Relaxed structures from a DFT study of HCOO adsorbed on Mo(321) precovered with 2.4 (Cp) per nm²

They can include metastable forms and reference structures, such as a clean host or a free molecule. Learned potentials proposed many of the starting structures, and made any amorphous part.

A slab (C21H21Mo99O2), relaxed in rev-vdW-DF2 with the first 45 atoms held:
143
Lattice="13.6343 0 0 -5.9991 12.2436 0 0 0 25" pbc="T T F"
Mo 0 0 6
Mo 2.363 1.36 6
Mo 4.727 2.721 6
Mo 7.09 4.081 6
Mo 9.453 5.442 6
Mo -1.818 6.802 6
Mo 0.545 8.162 6
Mo 2.909 9.523 6
Mo 5.272 10.883 6
Mo 9.271 0.291 6.841
Mo 11.635 1.652 6.841
Mo 0.364 3.012 6.841
Mo 2.727 4.373 6.841
Mo 5.09 5.733 6.841
Mo 7.453 7.093 6.841
Mo -3.818 8.454 6.841
Mo -1.454 9.814 6.841
Mo 0.909 11.175 6.841
Mo 4.908 0.583 7.683
Mo 7.272 1.943 7.683
Mo 9.635 3.304 7.683
Mo -1.636 4.664 7.683
Mo 0.727 6.025 7.683
Mo 3.09 7.385 7.683
Mo 5.454 8.745 7.683
Mo 7.817 10.106 7.683
Mo -3.454 11.466 7.683
Mo 0.545 0.875 8.525
Mo 2.909 2.235 8.525
Mo 5.272 3.595 8.525
Mo 7.635 4.956 8.525
Mo 9.998 6.316 8.525
Mo -1.272 7.677 8.525
Mo 1.091 9.037 8.525
Mo 3.454 10.397 8.525
Mo 5.817 11.758 8.525
Mo 9.817 1.166 9.366
Mo 12.18 2.526 9.366
Mo 0.909 3.887 9.366
Mo 3.272 5.247 9.366
Mo 5.636 6.608 9.366
Mo 7.999 7.968 9.366
Mo -3.272 9.328 9.366
Mo -0.909 10.689 9.366
Mo 1.454 12.049 9.366
Mo 3.084 0.118 10.22
Mo 5.457 1.483 10.225
Mo 7.816 2.835 10.228
Mo 10.18 4.195 10.221
Mo -1.091 5.555 10.212
Mo 1.271 6.926 10.215
Mo 3.641 8.281 10.221
Mo 6.001 9.634 10.224
Mo -5.271 10.996 10.202
Mo 1.095 1.76 11.041
Mo 8.198 5.849 11.039
Mo 4.021 11.305 11.021
Mo 12.389 0.408 11.066
Mo 3.466 3.147 11.095
Mo 5.839 4.498 11.084
Mo -3.067 7.209 11.058
Mo -0.716 8.586 11.075
Mo 1.662 9.952 11.055
Mo 7.979 0.694 11.919
Mo 10.365 2.048 11.869
Mo -0.9 3.407 11.896
Mo 1.447 4.78 11.884
Mo 3.818 6.144 11.894
Mo 6.171 7.475 11.919
Mo 8.548 8.852 11.863
Mo -2.752 10.213 11.86
Mo -0.366 11.586 11.874
Mo 3.687 0.946 12.727
Mo 10.758 5.049 12.748
Mo 1.85 7.806 12.73
Mo 4.205 9.167 12.735
Mo 6.572 10.481 12.735
Mo 6.015 2.345 12.792
Mo 8.387 3.714 12.776
Mo -0.549 6.417 12.784
Mo -4.729 11.876 12.781
Mo 2.135 10.797 13.418
Mo 1.587 2.604 13.526
Mo 3.978 4.057 13.527
Mo 6.303 5.343 13.463
Mo 8.727 6.747 13.516
Mo -0.205 9.479 13.453
Mo 4.522 12.187 13.506
Mo 12.876 1.222 13.565
Mo -2.581 8.051 13.558
Mo 1.987 5.742 14.19
Mo -2.167 11.086 14.187
Mo 8.583 1.506 14.301
Mo 10.957 2.946 14.284
Mo -0.357 4.332 14.308
Mo 6.781 8.312 14.3
Mo -4.535 9.75 14.292
Mo 6.129 0.188 14.503
Mo 4.285 7.07 14.477
O 2.821 3.167 15.221
C 11.702 0.209 15.548
C 9.949 7.061 15.552
C 1.533 3.338 15.668
C 10.228 0.308 15.779
H 10.488 6.146 15.803
C 8.475 7.133 15.799
H 6.233 11.532 15.801
C 12.286 1.509 15.91
O 1.082 4.639 15.868
C -3.121 8.379 15.897
H 2.913 9.415 15.852
H 4.432 2.132 16.096
C 3.468 8.516 16.111
H -0.306 1.611 16.209
C 9.973 1.722 16.219
H -2.081 8.51 16.206
C 5.117 1.308 16.273
H 8.02 6.281 16.314
C 4.88 8.423 16.316
C 8.195 8.532 16.25
H 5.546 9.289 16.321
H 3.766 11.715 16.311
C -1.26 12.163 16.346
C 11.255 2.382 16.416
H 1.828 7.019 16.44
C 2.897 7.23 16.368
C -4.174 9.23 16.411
H -2.303 11.809 16.441
C 6.516 1.392 16.516
H 1.303 2.685 16.526
H 7.072 2.326 16.593
C 3.962 6.346 16.742
C 5.176 7.075 16.722
C -0.079 11.408 16.672
C 7.007 0.067 16.766
H -0.029 10.334 16.83
H 9.148 1.99 16.886
H 3.852 5.295 16.999
H 6.146 6.684 17.011
H 7.393 8.767 16.954
H 2.019 12.04 17.049
H 11.424 3.219 17.095
H -4.021 10.066 17.096

A slab (C21H21Mo99O2), relaxed in rev-vdW-DF2 with the first 45 atoms held:
143
Lattice="13.6343 0 0 -5.9991 12.2436 0 0 0 25" pbc="T T F"
Mo 0 0 6
Mo 2.363 1.36 6
Mo 4.727 2.721 6
Mo 7.09 4.081 6
Mo 9.453 5.442 6
Mo -1.818 6.802 6
Mo 0.545 8.162 6
Mo 2.909 9.523 6
Mo 5.272 10.883 6
Mo 9.271 0.291 6.841
Mo 11.635 1.652 6.841
Mo 0.364 3.012 6.841
Mo 2.727 4.373 6.841
Mo 5.09 5.733 6.841
Mo 7.453 7.093 6.841
Mo -3.818 8.454 6.841
Mo -1.454 9.814 6.841
Mo 0.909 11.175 6.841
Mo 4.908 0.583 7.683
Mo 7.272 1.943 7.683
Mo 9.635 3.304 7.683
Mo -1.636 4.664 7.683
Mo 0.727 6.025 7.683
Mo 3.09 7.385 7.683
Mo 5.454 8.745 7.683
Mo 7.817 10.106 7.683
Mo -3.454 11.466 7.683
Mo 0.545 0.875 8.525
Mo 2.909 2.235 8.525
Mo 5.272 3.595 8.525
Mo 7.635 4.956 8.525
Mo 9.998 6.316 8.525
Mo -1.272 7.677 8.525
Mo 1.091 9.037 8.525
Mo 3.454 10.397 8.525
Mo 5.817 11.758 8.525
Mo 9.817 1.166 9.366
Mo 12.18 2.526 9.366
Mo 0.909 3.887 9.366
Mo 3.272 5.247 9.366
Mo 5.636 6.608 9.366
Mo 7.999 7.968 9.366
Mo -3.272 9.328 9.366
Mo -0.909 10.689 9.366
Mo 1.454 12.049 9.366
Mo 3.096 0.114 10.228
Mo 5.454 1.478 10.224
Mo 7.821 2.837 10.223
Mo 10.179 4.201 10.23
Mo -1.084 5.549 10.219
Mo 1.276 6.911 10.22
Mo 3.634 8.285 10.207
Mo 5.993 9.647 10.219
Mo -5.264 11.004 10.225
Mo 3.476 3.136 11.036
Mo -0.709 8.568 11.013
Mo 12.386 0.432 11.071
Mo 1.126 1.782 11.074
Mo 5.844 4.498 11.053
Mo 8.196 5.862 11.077
Mo -3.068 7.219 11.061
Mo 1.653 9.936 11.095
Mo 4.019 11.303 11.076
Mo 7.999 0.682 11.893
Mo 10.334 2.046 11.911
Mo -0.911 3.428 11.896
Mo 1.445 4.753 11.919
Mo 3.832 6.135 11.86
Mo 6.161 7.512 11.873
Mo 8.54 8.866 11.873
Mo -2.74 10.206 11.925
Mo -0.366 11.57 11.895
Mo 6.049 2.341 12.733
Mo -0.53 6.421 12.736
Mo 1.848 7.733 12.73
Mo 3.637 0.986 12.781
Mo 8.361 3.711 12.786
Mo 10.762 5.04 12.751
Mo 4.176 9.157 12.789
Mo 6.596 10.505 12.759
Mo -4.704 11.867 12.777
Mo 8.7 6.751 13.447
Mo -2.581 8.045 13.428
Mo 12.897 1.319 13.466
Mo 1.592 2.629 13.463
Mo 3.997 4.031 13.509
Mo 6.338 5.345 13.541
Mo -0.237 9.377 13.525
Mo 2.152 10.79 13.534
Mo 4.51 12.131 13.456
Mo 6.176 0.239 14.194
Mo 10.93 2.864 14.202
Mo 6.742 8.378 14.199
Mo 2.066 5.621 14.308
Mo 4.37 7.039 14.293
Mo -2.18 11.079 14.305
Mo 8.52 1.471 14.484
Mo -0.421 4.36 14.498
Mo -4.564 9.701 14.479
O 0.977 9.845 15.231
C 5.274 4.352 15.518
H -1.579 6.91 15.749
C -0.298 10.084 15.684
H 5.818 3.439 15.754
C 3.805 4.42 15.794
C 5.839 5.673 15.862
O -0.687 11.409 15.86
C -1.098 5.98 16.042
H -5.778 11.93 16.11
C 0.313 5.789 16.205
H 6.881 5.806 16.169
H 1.022 6.628 16.151
C 9.748 2.095 16.324
H 3.353 3.563 16.304
C 3.53 5.811 16.262
C -5.281 10.977 16.269
C 9.591 0.665 16.413
C -1.753 4.778 16.428
C 4.791 6.518 16.401
C 7.71 9.7 16.392
C -3.87 10.776 16.433
H 4.403 12.179 16.409
H 10.717 2.595 16.455
C 8.447 2.693 16.501
H 8.23 3.757 16.514
H 10.802 4.669 16.499
H -0.564 9.45 16.544
H 6.624 9.55 16.462
C 8.214 0.393 16.624
H -3.136 11.577 16.57
C 7.511 1.635 16.668
C 0.52 4.462 16.724
C 8.726 8.722 16.662
C -3.651 9.375 16.679
C -0.748 3.841 16.837
H 8.562 7.661 16.835
H 1.778 11.652 16.76
H 6.444 1.741 16.859
H -2.696 8.903 16.892
H 1.464 4.016 17.021
H 2.742 6.039 16.982
H 4.953 7.347 17.091
H -0.91 2.828 17.198

A slab (C21H21Mo99O2), relaxed in rev-vdW-DF2 with the first 45 atoms held:
143
Lattice="13.6343 0 0 -5.9991 12.2436 0 0 0 25" pbc="T T F"
Mo 0 0 6
Mo 2.363 1.36 6
Mo 4.727 2.721 6
Mo 7.09 4.081 6
Mo 9.453 5.442 6
Mo -1.818 6.802 6
Mo 0.545 8.162 6
Mo 2.909 9.523 6
Mo 5.272 10.883 6
Mo 9.271 0.291 6.841
Mo 11.635 1.652 6.841
Mo 0.364 3.012 6.841
Mo 2.727 4.373 6.841
Mo 5.09 5.733 6.841
Mo 7.453 7.093 6.841
Mo -3.818 8.454 6.841
Mo -1.454 9.814 6.841
Mo 0.909 11.175 6.841
Mo 4.908 0.583 7.683
Mo 7.272 1.943 7.683
Mo 9.635 3.304 7.683
Mo -1.636 4.664 7.683
Mo 0.727 6.025 7.683
Mo 3.09 7.385 7.683
Mo 5.454 8.745 7.683
Mo 7.817 10.106 7.683
Mo -3.454 11.466 7.683
Mo 0.545 0.875 8.525
Mo 2.909 2.235 8.525
Mo 5.272 3.595 8.525
Mo 7.635 4.956 8.525
Mo 9.998 6.316 8.525
Mo -1.272 7.677 8.525
Mo 1.091 9.037 8.525
Mo 3.454 10.397 8.525
Mo 5.817 11.758 8.525
Mo 9.817 1.166 9.366
Mo 12.18 2.526 9.366
Mo 0.909 3.887 9.366
Mo 3.272 5.247 9.366
Mo 5.636 6.608 9.366
Mo 7.999 7.968 9.366
Mo -3.272 9.328 9.366
Mo -0.909 10.689 9.366
Mo 1.454 12.049 9.366
Mo 3.079 0.113 10.212
Mo 5.452 1.477 10.218
Mo 7.817 2.83 10.222
Mo 10.188 4.198 10.21
Mo -1.082 5.561 10.216
Mo 1.277 6.926 10.22
Mo 3.629 8.282 10.245
Mo 5.982 9.626 10.234
Mo -5.28 10.994 10.2
Mo 1.095 1.763 11.04
Mo 8.207 5.841 11.033
Mo 3.996 11.3 11.045
Mo 12.386 0.411 11.059
Mo 3.46 3.137 11.081
Mo 5.84 4.489 11.065
Mo -3.065 7.214 11.068
Mo -0.709 8.585 11.084
Mo 1.663 9.946 11.062
Mo 7.97 0.714 11.901
Mo 10.361 2.058 11.862
Mo -0.898 3.412 11.89
Mo 1.447 4.788 11.893
Mo 3.817 6.114 11.862
Mo 6.199 7.466 11.87
Mo 8.546 8.851 11.858
Mo -2.758 10.222 11.854
Mo -0.367 11.591 11.879
Mo 3.676 0.94 12.724
Mo 10.769 5.053 12.748
Mo 6.568 10.511 12.713
Mo 5.992 2.348 12.791
Mo 8.409 3.713 12.757
Mo -0.537 6.42 12.788
Mo -4.735 11.888 12.771
Mo 1.865 7.803 12.853
Mo 4.231 9.178 12.851
Mo -0.285 9.485 13.45
Mo 2.097 10.799 13.442
Mo 1.588 2.635 13.533
Mo 3.99 3.983 13.507
Mo 6.328 5.319 13.481
Mo 8.716 6.752 13.528
Mo 4.531 12.224 13.497
Mo 12.871 1.243 13.566
Mo -2.601 8.057 13.578
Mo -2.191 11.101 14.2
Mo 8.581 1.505 14.284
Mo 10.953 2.963 14.28
Mo -0.361 4.374 14.315
Mo 2.018 5.778 14.305
Mo 4.5 6.861 14.289
Mo 6.823 8.271 14.302
Mo -4.551 9.765 14.283
Mo 6.121 0.192 14.508
C 2.827 9.159 14.903
O 2.783 3.25 15.228
C 1.99 7.93 15.284
H 2.323 10.113 15.319
C 11.689 0.243 15.548
C 4.174 8.944 15.492
C 9.864 7.096 15.607
C 1.484 3.36 15.677
H 1.009 8.161 15.733
H 4.866 9.771 15.666
C 10.213 0.348 15.771
C 8.381 7.168 15.815
H 6.217 11.568 15.82
C 12.274 1.543 15.91
O 0.99 4.641 15.914
H 10.4 6.182 15.872
C -3.217 8.41 15.96
H 4.308 2.08 16.087
C 2.927 7.041 16.066
H -0.32 1.642 16.217
C 9.961 1.764 16.205
C 8.089 8.58 16.23
C 5.034 1.294 16.276
H 7.898 6.333 16.332
C 4.176 7.753 16.293
H -2.178 8.549 16.271
H 3.743 11.758 16.304
C 11.243 2.42 16.413
C -4.275 9.276 16.426
C -1.264 12.131 16.355
C 6.422 1.462 16.521
H 1.288 2.682 16.523
H -2.284 11.719 16.468
H 6.929 2.424 16.573
C -0.041 11.448 16.689
C 6.989 0.171 16.783
H 2.572 6.328 16.815
H 9.123 2.043 16.853
H 7.237 8.829 16.878
H 0.068 10.38 16.861
H 11.412 3.258 17.089
H 4.884 7.533 17.093
H -4.136 10.126 17.094
H 2.012 12.208 17.08

A slab (C21H21Mo99O2), relaxed in rev-vdW-DF2 with the first 45 atoms held:
143
Lattice="13.6343 0 0 -5.9991 12.2436 0 0 0 25" pbc="T T F"
Mo 0 0 6
Mo 2.363 1.36 6
Mo 4.727 2.721 6
Mo 7.09 4.081 6
Mo 9.453 5.442 6
Mo -1.818 6.802 6
Mo 0.545 8.162 6
Mo 2.909 9.523 6
Mo 5.272 10.883 6
Mo 9.271 0.291 6.841
Mo 11.635 1.652 6.841
Mo 0.364 3.012 6.841
Mo 2.727 4.373 6.841
Mo 5.09 5.733 6.841
Mo 7.453 7.093 6.841
Mo -3.818 8.454 6.841
Mo -1.454 9.814 6.841
Mo 0.909 11.175 6.841
Mo 4.908 0.583 7.683
Mo 7.272 1.943 7.683
Mo 9.635 3.304 7.683
Mo -1.636 4.664 7.683
Mo 0.727 6.025 7.683
Mo 3.09 7.385 7.683
Mo 5.454 8.745 7.683
Mo 7.817 10.106 7.683
Mo -3.454 11.466 7.683
Mo 0.545 0.875 8.525
Mo 2.909 2.235 8.525
Mo 5.272 3.595 8.525
Mo 7.635 4.956 8.525
Mo 9.998 6.316 8.525
Mo -1.272 7.677 8.525
Mo 1.091 9.037 8.525
Mo 3.454 10.397 8.525
Mo 5.817 11.758 8.525
Mo 9.817 1.166 9.366
Mo 12.18 2.526 9.366
Mo 0.909 3.887 9.366
Mo 3.272 5.247 9.366
Mo 5.636 6.608 9.366
Mo 7.999 7.968 9.366
Mo -3.272 9.328 9.366
Mo -0.909 10.689 9.366
Mo 1.454 12.049 9.366
Mo 3.09 0.111 10.227
Mo 5.454 1.478 10.204
Mo 7.807 2.843 10.221
Mo 10.187 4.201 10.221
Mo -1.086 5.555 10.225
Mo 1.277 6.917 10.22
Mo 3.634 8.281 10.21
Mo 5.994 9.646 10.218
Mo -5.266 10.999 10.226
Mo 1.109 1.774 11.022
Mo -0.702 8.572 11.038
Mo 12.386 0.424 11.066
Mo 3.48 3.128 11.062
Mo 5.828 4.492 11.063
Mo 8.191 5.865 11.074
Mo -3.055 7.22 11.065
Mo 1.662 9.936 11.061
Mo 4.014 11.308 11.082
Mo 7.977 0.698 11.867
Mo 10.351 2.067 11.876
Mo -0.922 3.409 11.92
Mo 1.461 4.766 11.863
Mo 3.836 6.142 11.9
Mo 6.16 7.489 11.872
Mo 8.535 8.865 11.888
Mo -2.736 10.193 11.917
Mo -0.36 11.572 11.863
Mo 3.659 0.957 12.731
Mo 8.402 3.707 12.742
Mo 1.855 7.767 12.743
Mo 5.998 2.342 12.78
Mo 10.755 5.06 12.765
Mo -0.515 6.43 12.771
Mo 4.176 9.155 12.788
Mo 6.582 10.495 12.75
Mo -4.704 11.873 12.753
Mo 12.86 1.265 13.424
Mo 8.726 6.767 13.438
Mo -2.586 8.055 13.446
Mo 1.619 2.655 13.502
Mo -0.182 9.463 13.522
Mo 4.522 12.203 13.457
Mo 3.97 3.946 13.555
Mo 6.351 5.365 13.555
Mo 2.143 10.782 13.564
Mo 8.549 1.577 14.194
Mo 6.72 8.39 14.184
Mo 6.184 0.23 14.29
Mo -0.314 4.231 14.302
Mo 2.045 5.653 14.276
Mo 4.388 7.061 14.311
Mo -2.126 11.014 14.294
Mo 10.837 2.934 14.483
Mo -4.601 9.73 14.492
C 2.8 2.908 15.543
C 1.033 9.815 15.566
O 6.648 5.187 15.728
H 3.325 1.982 15.786
C 1.329 3.02 15.781
H 1.572 8.904 15.832
C -0.447 9.878 15.797
C 3.401 4.204 15.89
H 9.29 5.106 15.937
C 1.585 11.135 15.918
H 7.366 11.791 15.964
C 9.889 4.23 16.164
H 4.444 4.286 16.198
C 1.089 4.434 16.22
C 8.035 10.964 16.195
C -0.74 11.284 16.233
H 2.623 11.271 16.235
H 0.847 2.187 16.302
C 9.377 2.893 16.303
O 5.225 6.852 16.274
H -0.893 9.028 16.323
C 7.632 9.589 16.344
H 8.302 2.651 16.358
C 11.29 4.196 16.43
C 2.376 5.09 16.396
C -4.197 11.043 16.432
C 0.525 11.984 16.416
H -1.714 5.084 16.492
H 6.589 9.255 16.456
H -3.629 11.973 16.467
C 6.096 5.956 16.565
C 10.474 2.048 16.691
C 8.805 8.836 16.701
C -3.725 9.724 16.747
C 11.646 2.843 16.758
H 10.418 0.984 16.906
H 0.278 4.706 16.901
H 8.839 7.771 16.913
H -1.566 11.53 16.906
H -2.717 9.45 17.038
H 6.666 0.587 17.088
H -1.009 2.49 17.065
H 2.56 5.934 17.061
H 6.387 5.865 17.628
